Simulation summary

We ran DFT-PBE on Sr2PtSO6 in I4/m and found that its bulk modulus is 126 GPa.

We ran PET-OMAD-S (machine-learned potential) on Pt6GaAs in P4/mmm and found that its bulk modulus is 218 GPa.

We ran MACE-MPA-0+D3(BJ) (machine-learned potential) on Sn2SiGeO8 in I-4 and found that its bulk modulus is 210 GPa.

We ran SevenNet-l3i5 (machine-learned potential) on Hf2ZrSnS8 in R3m and found that its bulk modulus is 63 GPa.

We ran PET-MAD-S 1.6 (machine-learned potential) on TaW3Si8 in C2/m and found that its bulk modulus is 188 GPa.

We ran GFN1-xTB (tight binding) on GeSi13 in R3m and found that its bulk modulus is 83 GPa.

When Fe5Mn3 in Im-3m is calculated with MEAM (force field), the bulk modulus is 160 GPa.

We ran SevenNet-l3i5 (machine-learned potential) on LaZnSbO in P4/nmm and found that its bulk modulus is 58 GPa.

We ran DFT-PBE on BaCaTi2O6 in Fm-3m and found that its bulk modulus is 168 GPa.

We ran DFT-PBE on face-centered cubic copper and found that its bulk modulus is 139 GPa. When it is measured, the bulk modulus is 140 GPa (fcc).

When ordered GeS0.5Se0.5 in R-3m is calculated with DFT-PBEsol, the bulk modulus is 69 GPa.

We ran SevenNet-l3i5 (machine-learned potential) on Li2SbNbO6 in P4/m and found that its bulk modulus is 139 GPa.

We ran GFN1-xTB (tight binding) on zinc-blende Si0.5Ge0.5 in F-43m and found that its bulk modulus is 76 GPa.

When ordered Cd0.5Hg0.5Te in P3m1 is calculated with DFT-PBEsol, the bulk modulus is 41 GPa.

When In2Ga2AlN5 in C222 is calculated with PET-OMAD-S (machine-learned potential), the bulk modulus is 161 GPa.

When TaWRu3Co3 in P4mm is calculated with MACE-MPA-0 (machine-learned potential), the bulk modulus is 273 GPa.